DFT results

At the optB86b-vdW level, In substituting for Al (next to 6 Ca and 3 Mg) in CaMgAl (P-62m) (1 in 9) (remark: doubtful: it includes the strain energy of another functional's geometry) shows a substitution energy E_sub of -0.51 eV. At the SevenNet-l3i5 (machine-learned potential) level, Mn substituting for Al (site 1 of 3) in ZrGa2-type TiAl₂ (1 out of 24) shows a substitution energy E_sub of 0.51 eV. At the rVV10 level, vanadium substituting for Hf (next to 4 S, 1 Se and 1 Te) in Hf₅S₆Se₂Te₂ (Cm) (1 out of 10) (remark: doubtful: it relaxed to a cell whose proportions differ from the given one's by over 8%) shows a substitution energy E_sub of 2.33 eV. At the rVV10 level, Hf substituting for Ga (site 1 of 2) in GaSe (P-6m2) (1 in 16) (remark: doubtful) shows a substitution energy E_sub of 0.67 eV. At the r2SCAN+rVV10 level, Hf substituting for Ti (6-fold site) in Ti₃Ni₄Si₄ (C2/m) (1 out of 9) shows a substitution energy E_sub of -0.40 eV. According to DFT-r2SCAN, Ag substituting for Zn in Mg₂Cd₂ZnS₅ (Cm) (1 out of 5) has a substitution energy E_sub of 2.62 eV. At the PET-OMat-S (machine-learned potential) level, B substituting for N (site 1 of 5) in Ti₃Cr₃CN₅ (P3m1) (1 out of 20) (remark: not the ground state) shows a substitution energy E_sub of 2.61 eV. At the SOGGA11 level, Pb substituting for In (6-fold site) in In2HfSe3 (P21/m) (1 in 8) (remark: doubtful: it includes the strain energy of another functional's geometry) shows a substitution energy E_sub of 0.13 eV. According to DFT-HSE06, Ni substituting for Pd (13-fold site) in Pd₆CuSn₂ (P4₂/mnm) (1 out of 24) (remark: doubtful: it includes the strain energy of another functional's geometry) has a substitution energy E_sub of 0.96 eV. At the PET-MAD-S 1.6 (machine-learned potential) level, Y substituting for La in LaCuHf₂N₄ (Cmcm) (1 out of 6) shows a substitution energy E_sub of -0.03 eV. At the DFT-r2SCAN level, Bi substituting for Ge (site 2 of 3) in Ge₃Sb₂SeTe₅ (P1) (1 out of 9) (remark: doubtful: it includes the strain energy of another functional's geometry) shows a substitution energy E_sub of -0.12 eV. At the DFT-r2SCAN level, Nb substituting for Ti (next to 3 C and 3 N) in Ti₂Mo₂CN₃ (P3m1) (1 out of 8) (remark: doubtful: the cells may differ in a second way, such as a distortion that only some of them made, so their differences needn't come from the stated change) shows a substitution energy E_sub of 1.12 eV. According to r2SCAN+D3(BJ)-ATM, Ge substituting for P in LaPS (Pnma) (1 out of 8) has a substitution energy E_sub of 1.07 eV. According to DFT-PBEsol, As substituting for O (site 1 of 4) in TaVO₅ (Pnma) (1 out of 20) has a substitution energy E_sub of 6.53 eV. According to MACE-MPA-0 (machine-learned potential), Au substituting for Ti (15-fold site) in Ti₅Si₃ (P6₃/mcm) (1 out of 20) has a substitution energy E_sub of 1.08 eV. At the DFT (LDA) level, In substituting for Ga (9-fold site) in CaNiGa6 (P4/mmm) (1 in 24) (remark: doubtful: it includes the strain energy of another functional's geometry) shows a substitution energy E_sub of 0.43 eV.